First-principles data

Calculations on Sc2GaAl3 (R-3m) with PET-MAD-S 1.6 (machine-learned potential) yield a lowest q = 0 optical phonon frequency ν$_{opt}$ (minus sign if imaginary) of 134.3 1/cm.
With PET-MAD-S 1.6 (machine-learned potential), we obtain for Hf$_{4}$SeS (P$\bar{6}$m2) a lowest q = 0 optical phonon frequency ν$_{opt}$ (minus sign if imaginary) of 71.96 1/cm.
Calculations on Cd$_{2}$ZnTe$_{3}$ (P3m1) ((0001)-plane biaxial strain: -0.5%) with HSE06 yield a lowest q = 0 optical phonon frequency ν$_{opt}$ (minus sign if imaginary) of 29.03 1/cm.
With CHGNet 0.3.0 (machine-learned potential), we obtain for La$_{2}$FeZnO$_{6}$ (R$\bar{3}$) (at 15 GPa) a lowest q = 0 optical phonon frequency ν$_{opt}$ (minus sign if imaginary) of 39.70 1/cm.
Calculations on Mg$_{6}$HfO$_{8}$ (Fm$\bar{3}$m) with PBEsol yield a lowest q = 0 optical phonon frequency ν$_{opt}$ (minus sign if imaginary) of 148.2 1/cm, a direction-averaged optical dielectric constant of 3.409, an orientation-averaged phonon thermal conductivity at 300 K of 7.957 W m⁻¹ K⁻¹, a lattice thermal conductivity (κ$_{xx}$ + κ$_{yy}$ + κ$_{zz}$)/3 at 300 K with one isotope per element of 8.050 W m⁻¹ K⁻¹, a zero-frequency electronic refractive index (directional average) of 1.846 and a signed birefringence (n$_{ε}$ − n$_{ω}$) of 0.000.
Calculations on HfTi2S2Se4 (P3m1) with rVV10 yield a lowest q = 0 optical phonon frequency ν$_{opt}$ (minus sign if imaginary) of 21.34 1/cm.
Calculations on MnFe2Ru (I4/mmm) with PBEsol yield a lowest q = 0 optical phonon frequency ν$_{opt}$ (minus sign if imaginary) of 134.7 1/cm.
With HSE06, we obtain for Cr$_{5}$Ru$_{3}$ (P4/mmm) a lowest q = 0 optical phonon frequency ν$_{opt}$ (minus sign if imaginary) of -57.52 1/cm.